At the r2SCAN level, orthorhombic Ta<sub>6</sub>W<sub>5</sub>Mo [Immm] shows a lowest optical phonon at the zone centre (negative if imaginary) of 117.3 cm⁻¹.
At the PBEsol level, rhombohedral Mg<sub>4</sub>Au<sub>2</sub>In [R-3m] shows a lowest optical phonon at the zone centre (negative if imaginary) of 53.12 cm⁻¹.
At the PBEsol level, Ta2Co3Sn [P63/mmc] shows a lowest optical phonon at the zone centre (negative if imaginary) of 40.60 cm⁻¹.
At the rVV10 level, triclinic AgP<sub>2</sub>F<sub>12</sub> [P-1] shows a lowest optical phonon at the zone centre (negative if imaginary) of 56.11 cm⁻¹.
According to PBEsol, hexagonal Zr<sub>6</sub>CuAs<sub>2</sub> [P-62m] has a lowest optical phonon at the zone centre (negative if imaginary) of 114.7 cm⁻¹.
According to PBEsol, CoPd2 [C2/m] has a lowest optical phonon at the zone centre (negative if imaginary) of 73.97 cm⁻¹.
According to MACE-MPA-0 (machine-learned potential), tetragonal RuCo<sub>2</sub>Ni<sub>2</sub>Al<sub>5</sub> [P4mm] has a lowest optical phonon at the zone centre (negative if imaginary) of 87.75 cm⁻¹.
According to PBEsol, cubic TiVRuSn [F-43m] has a lowest optical phonon at the zone centre (negative if imaginary) of 196.4 cm⁻¹.
At the LDA level, rhombohedral Ba<sub>3</sub>Au [R-3m] shows a lowest optical phonon at the zone centre (negative if imaginary) of 23.00 cm⁻¹.
According to PBEsol, TiVO4 [P21/m] has a lowest optical phonon at the zone centre (negative if imaginary) of 32.49 cm⁻¹.
According to PBEsol, Sr4Mg3Al [P4/mmm] has a lowest optical phonon at the zone centre (negative if imaginary) of 54.36 cm⁻¹.
According to MACE-MPA-0 (machine-learned potential), Y3Pd2Sn3 [P-62m] has a lowest optical phonon at the zone centre (negative if imaginary) of 74.40 cm⁻¹.
According to rVV10, Ni5GeS2 [I4/mmm] has a lowest optical phonon at the zone centre (negative if imaginary) of 88.66 cm⁻¹.
According to PBEsol, Ti2Mo2Ru [I4/mmm] has a lowest optical phonon at the zone centre (negative if imaginary) of 126.4 cm⁻¹.
At the MEAM (force field) level, tetragonal MoPd<sub>8</sub> [I4/mmm] shows a lowest optical phonon at the zone centre (negative if imaginary) of 107.4 cm⁻¹.
At the rVV10 level, orthorhombic WReS<sub>4</sub> [Pmmn] shows a lowest optical phonon at the zone centre (negative if imaginary) of 24.02 cm⁻¹.